Simulation summary

According to PBE, the (100) surface of ZrTiSn2 [Pmn21] (8.5 Å film) (remark: doubtful: it includes the strain energy of another functional's geometry) has a surface energy of 1.07 J/m2.
At the PET-MAD-S 1.6 (machine-learned potential) level, rhombohedral In2Ga4AlSb7 [R3m] shows a bulk modulus of 46 GPa.
At the PBEsol level, N substituting for O in cubic BaZrO3 [Pm-3m] (4.76% N) (remark: doubtful) shows a largest spin moment on one atom of 0.584 μB.
At the PET-MAD-S 1.6 (machine-learned potential) level, a nitrogen-for-carbon substitution (N(C)) (next to 3 Si and 1 Sn) in trigonal ordered Ge0.5SiSn0.5C [P3m1] (on 1 of 8 sublattice sites) shows a substitution energy of -0.16 eV.
According to MACE-MPA-0 (machine-learned potential), a neutral Ga-on-Ge antisite in V6GaGe [Pm-3] (32-atom cell, from the pure elements) has a formation energy of 0.51 eV.
According to MACE-MPA-0 (machine-learned potential), Ge3Sn2SiN8 [Pm] has a volume of 13.7 Å³/atom.
According to MS2, cubic ordered ZnSe0.75S0.25 [P-43m] has a calculated band gap of 1.98 eV.
At the PBE level, the neutral indium vacancy (V(In)) in rhombohedral CdScInO4 [R3m] (simulation box of 28 atoms) shows a net spin moment of the cell of 3 μB and a largest spin moment on one atom of 0.474 μB.